Calculated properties

PdAg2BaF6 (space group No. 12), K_Ba, in the growth limit that most favours this defect
functional: r²SCAN with HSE06 band edges
formation energy (EF = Eg/2): -0.18 eV

BiO4N (space group No. 54), V_O, 4d position, fractional coordinates 0.25, 0, 0.01, host decomposition products as atomic reservoirs
functional: r²SCAN+rVV10 with HSE06 band edges
remark: further charges may be stable
formation energy (EF = Eg/2): 2.97 eV